{"formula": "monoclinic Sc₂InN₃", "sg": "C2/c, No. 15", "xc": "GGA-PBEsol", "formation energy per atom [eV atom⁻¹]": -1.29}
{"formula": "BeHfSi", "sg": "P63/mmc", "xc": "MACE-MPA-0 (machine-learned potential)", "formation energy per atom [eV atom⁻¹]": -0.66}
{"formula": "trigonal ZnPbSeTe", "sg": "P3m1, No. 156", "xc": "MACE-MPA-0 (machine-learned potential)", "formation energy per atom [eV atom⁻¹]": -0.40}
{"formula": "trigonal SrGeCO", "sg": "P3m1, No. 156", "xc": "r2SCAN+rVV10", "formation energy per atom [eV atom⁻¹]": 0.12}
{"formula": "tetragonal HfCoNiSi₂", "sg": "I4̄m2, No. 119", "xc": "r2SCAN+rVV10", "remark": "doubtful", "formation energy per atom [eV atom⁻¹]": -0.76}
{"formula": "trigonal Pd₂HgSe₃", "sg": "P3̄m1, No. 164", "xc": "PET-OMat-S (machine-learned potential)", "formation energy per atom [eV atom⁻¹]": -0.32}
{"formula": "tetragonal GeY₂O₄", "sg": "I4/mmm, No. 139", "xc": "LAK", "remark": "doubtful: it includes the strain energy of another functional's geometry", "formation energy per atom [eV atom⁻¹]": -2.38}
{"formula": "hexagonal ZrMoN₂", "sg": "P6̄m2, No. 187", "xc": "GGA-PBEsol", "formation energy per atom [eV atom⁻¹]": -1.09}
{"formula": "monoclinic ordered Sc₀.₅Al₀.₅N", "sg": "Cm, No. 8", "xc": "r²SCAN", "formation energy per atom [eV atom⁻¹]": -1.71}
{"formula": "BaAu2", "sg": "P6/mmm", "xc": "DFT-LDA", "formation energy per atom [eV atom⁻¹]": -0.66}
{"formula": "rhombohedral BaSrF₂Cl₂", "sg": "R3̄m, No. 166", "xc": "vdW-DF-C09", "formation energy per atom [eV atom⁻¹]": -3.43}
{"formula": "orthorhombic Nb₂WSnSe₈", "sg": "Imm2, No. 44", "xc": "PBE+D3(BJ)", "formation energy per atom [eV atom⁻¹]": -0.50}
{"formula": "MgCd2ZnTe4", "sg": "P3m1", "xc": "r²SCAN", "formation energy per atom [eV atom⁻¹]": -0.67}
{"formula": "orthorhombic MoTiN", "sg": "Pmn2₁, No. 31", "xc": "GGA-PBEsol", "formation energy per atom [eV atom⁻¹]": -1.19}
{"formula": "orthorhombic CdHgZnS₃", "sg": "Imm2, No. 44", "xc": "PET-OMat-S (machine-learned potential)", "formation energy per atom [eV atom⁻¹]": -0.51}
{"formula": "orthorhombic indium monotelluride", "sg": "Pnnm, No. 58", "xc": "TPSS", "formation energy per atom [eV atom⁻¹]": -0.27, "observed": "InTe (I4/mcm): formation enthalpy = -17.2 kcal/mol, or -0.373 eV/atom (298 K)"}